Calculated properties

Task: estimate the r²SCAN result for a (100)-oriented tetragonal ordered InP0.2As0.8 surface [I-4m2] (6.4 Å thick film).
Answer: electron affinity 4.42 eV